Heusler Fe₂MnSi | DFT (PBEsol) | length of lattice vector a: 5.520 Å | crystal density: 7.691 g/cm^3 | ⟨d_NN⟩: 2.390 Å | Fe–neighbour distance averaged over the 8 closest atoms: 2.390 Å; vs experiment: a = 5.671 Å (L2_1)
(101) tetragonal intermetallic Sc₄TiIr₅ surface in P4/mmm, slab thickness = 12.2 Å | r2SCAN+D3(BJ) | electronic density of states near the Fermi level (within about 0.2 eV): 0.515 states/eV per atom